* In$_4$SSe$_2$Te in P3m1, trigonal, -2.4% axial strain in the [1$\bar{1}$00] direction: PBE+D3(BJ) volume 29.5 Å³/atom
* CSi$_{11}$ in Cm, monoclinic: GFN1-xTB (tight binding) volume 19.9 Å³/atom
* B$_3$N$_4$Sc in Imm2, orthorhombic: optB88-vdW volume 10.5 Å³/atom
* Cu2In2HfSnO8 in Imm2: SevenNet-l3i5 (machine-learned potential) formation energy -1.53 eV/atom
* CHf$_2$MoN$_2$ in P3m1, trigonal, under biaxial strain of -1% in the (0001) plane: DFT-PBEsol density of states within about 0.2 eV of the Fermi level 0.343 states/eV per atom, energy relative to the unstrained cell 3.486 meV/atom, mean in-plane stress, positive in tension -4.720 GPa
* Cu$_5$In$_3$O$_4$ in Cm, monoclinic, under 2.5 GPa pressure: PBE+D3(BJ) calculated band gap 0.00 eV
* Ba$_3$O$_9$Ti$_2$Zr in Cmm2, orthorhombic, under biaxial strain of +1.6% in the (100) plane: PET-MAD-S 1.6 (machine-learned potential) energy relative to the unstrained cell 5.560 meV/atom, mean in-plane stress, positive in tension 3.994 GPa
* GaInN$_6$Sc$_2$Y$_2$ in C2, monoclinic: PET-MAD-S 1.6+D3(BJ) (machine-learned potential) formation energy -1.44 eV/atom